Calculated properties

We ran optB88-vdW//rev-vdW-DF2 on the reaction Ru(EtCp)2* + O* → Ru(cyclo[C(CHCH3)CHCHCHCH])(EtCp)* + OH* on Ru(0001) (remark: the same calculation in rev-vdW-DF2 missed its lab check; no saddle, and the path may rise further) and found that its E_a along the proposed path (from separately adsorbed reactants) is 1.49 eV.
When Fe at the Cu/β-Si₃N₄ coincidence phase boundary, (111) plane of Cu against (0001) plane of β-Si₃N₄ (solute coverage 1 atom per 0.50 nm², 9:1 coincidence cell, 0° rotation, Si₃N₄ strained -0.3% and -0.3%) is calculated with r2SCAN (remark: not checked against measurements; an idealized interface, with no sites tried inside the Si3N4; the conductor would break within itself first; the fracture surfaces are metastable; includes a transfer of charge that parted faces wouldn't have), the E_seg^FS, solute from a bulk substitutional site in Cu to the Si₃N₄ fracture surface (negative = binding) is -0.76 eV.